Calculated properties

Crystal & Theory & Remark & Result \\
\hline
CHCCCH* dissociation to CHCCC* + H* at the (110) surface of molybdenum & harmonic transition-state theory on RPBE//rev-vdW-DF2 & - & log10 of the forward rate constant in s⁻¹ (200 °C) 4.5; log10 of the forward rate constant in s⁻¹ (300 °C) 6.0; log10 of the forward rate constant in s⁻¹ (400 °C) 7.1; log10 of the backward rate constant in s⁻¹ (300 °C, per site at unit coverages) 4.0; log10 of the reaction probability per collision from the gas (300 °C) 0.0 \\
N2O* dissociation to NO* + N* at the (0001) surface of ruthenium & harmonic transition-state theory on rev-vdW-DF2 & this method missed its lab check on barriers & log10 of the forward rate constant in s⁻¹ (200 °C) 12.2; log10 of the forward rate constant in s⁻¹ (300 °C) 12.3; log10 of the forward rate constant in s⁻¹ (400 °C) 12.4; log10 of the backward rate constant in s⁻¹ (300 °C, per site at unit coverages) -6.7; log10 of the reaction probability per collision from the gas (300 °C) 0.0 \\
the reaction Rh(CH2CHCHCH2)* + O* → Rh* + CH2CHCHCH2O* on Rh(111) & harmonic transition-state theory on RPBE//rev-vdW-DF2 & the saddle is only one stage's, and another may be higher; DFT didn't follow the whole path & log10 of the forward rate constant in s⁻¹ (200 °C, per site at unit coverages) -6.3; log10 of the forward rate constant in s⁻¹ (300 °C, per site at unit coverages) -3.1; log10 of the forward rate constant in s⁻¹ (400 °C, per site at unit coverages) -0.8; log10 of the backward rate constant in s⁻¹ (300 °C, per site at unit coverages) 5.7 \\